Calculated properties

Calculations on the recoil ejection of W from the surface of W(110)-(2×1)-O, 0.5 ML O in threefold hollow sites (kick along the outward normal to the W atom, which has 10 W-W and 1 W-O bonds to the surface and lies 1.20 Å below the highest atom, 1.13 nm² cell at 0 K, one trajectory after a recoil of 11.22 eV) with r²SCAN molecular dynamics yield a height of the W atom above its initial position at 162.68 fs of 3.53 angstrom, a height of the W atom above its initial position at 210.68 fs of 4.01 angstrom and a height of the W atom above its initial position at 270.68 fs of 4.51 angstrom.